DFT results

crystal  space group  system  theory  remark  calculated VBM–CBM gap [eV]  experiment
Nb2AuC  P6_3/mmc  under biaxial strain of +1% in the (11-20) plane  vdW-DF-cx  -  0.0  -
Zr6FeAl2  P-62m  -  GGA-PBEsol  -  0.0  -
sulfuryl chloride  Fdd2  -  r2SCAN+D3(BJ)  doubtful: it relaxed to a cell whose proportions differ from the given one's by over 8%  4.4  -
strontium stannate  Imma  uniaxial [010] strain of +3.6%  HSE  -  3.3  unstrained SrSnO3 (orthorhombic, Pnma): optical gap = 3.88 eV (powder, UV-Vis reflectance)
Ta3WAs4  Pm  -  GGA-PBEsol  -  0.0  -
tungsten digermanide  I4/mmm  under biaxial strain of +1.2% in the (110) plane  HSE  -  0.0  -
GeCl3F3Si  C2/m  under an applied pressure of 3 GPa  HSE06+D3  -  6.3  -
CuSbS2  Pnma  at 3 GPa  evGW@r2SCAN  -  1.4  CuSbS2 (Pnma): band gap = 1.5 eV (direct, p-type)
MgHg5S3Te3  P3m1  -  TPSSh  -  0.0  -
Mg2In2Se3Te2  P-3m1  -  r2SCAN+D3(BJ)  -  1.6  -
LaTiNi  Pnma  -  optB88-vdW  -  0.0  -
Cd4N2Se  Cmcm  on the lattice of Ca4N2Se  LDA  -  0.0  -
ordered In0.8Ga0.2Sb  I-4  -  vdW-DF-C09  -  0.0  In0.8Ga0.2Sb (alloy, F-43m): band gap = 0.23 eV (polycrystal, 300 K, electrical and optical)
Co2PtNiSi2  P-4m2  -  rSCAN  -  0.0  -
Cu4AgGa  Cmmm  -  HSE  -  0.0  -
ordered Ge0.5Si0.5O2  Cm  Cm ordering, 50% unlike pairs  PBE0@PBE  -  7.1  -